[r²SCAN] Sr4NpN5 [I4, #79]: distance to the convex hull = 0.0 meV per atom, cohesive energy = 4.64 eV/atom, mass per unit volume = 6.27 g/cm^3, formation enthalpy with spin-orbit coupling = -1.120 eV/atom
[r²SCAN] VPtSi [Pnma, #62]: minimum platinum–silicon bond distance d_min = 2.35 Å, minimum vanadium–silicon bond distance d_min = 2.59 Å
[r²SCAN] Ta10Ga6B [P-31m, #162]: average Ta Bader charge = 0.82 e, average Ga Bader charge = -1.06 e, average B Bader charge = -1.78 e
[r²SCAN] Mg6PdO8 [Fm-3m]: average Mg Bader charge = 1.75 e, average Pd Bader charge = 1.35 e, average O Bader charge = -1.48 e